Simulation summary

formula; system; theory; remark; (φ_n,top + φ_n,bottom)/2 [eV]; two-interface average hole barrier Φ_h [eV]
shorted MIM capacitor with a monoclinic (P21/c) ZrO2(001) dielectric and Ir(110) electrodes; single-domain abrupt model, 8 cation planes, clamped to the polar phase's lattice, twofold axis a along the polar phase's long axis, fcc Ir strained to the film; r2SCAN+rVV10; the same calculation in HSE06 missed its lab check; 1.42; 2.77